ordered Cs₂.₅K₀.₅H₂F (No. 12) was studied in HSE06, where its mass density equals 3.516 g/cm^3, its average nearest-neighbor distance equals 2.963 angstrom, its lattice constant a equals 7.577 angstrom, its unit-cell edge length b equals 13.09 angstrom, its unit-cell parameter c equals 7.562 angstrom and its angle between the a and c axes of the conventional cell equals 110.1 degrees. Within HSE06, ordered Ta₀.₅Nb₀.₅O₂F (No. 44) is found to have a mass density of 5.168 g/cm^3, an average nearest-neighbor distance of 1.923 angstrom, a mean bond length at the Ta site for 6-fold coordination of 1.961 angstrom and a mean bond length at the Nb site for 6-fold coordination of 1.974 angstrom. CoNiRu₂Cu₃ (No. 44) was studied in r2SCAN, where its mass density equals 10.06 g/cm^3, its average nearest-neighbor distance equals 2.518 angstrom, its lattice constant a equals 2.518 angstrom, its unit-cell edge length b equals 3.695 angstrom, its unit-cell parameter c equals 18.10 angstrom and its mean bond length at the Ni site for 12-fold coordination equals 2.565 angstrom. Within r2SCAN, Ca₃ScNBiSb (No. 15) is found to have a mass density of 4.882 g/cm^3, an average nearest-neighbor distance of 2.629 angstrom, a lattice constant a of 6.562 angstrom, a unit-cell edge length b of 16.12 angstrom, a unit-cell parameter c of 6.563 angstrom and an angle between the a and c axes of the conventional cell of 92.67 degrees.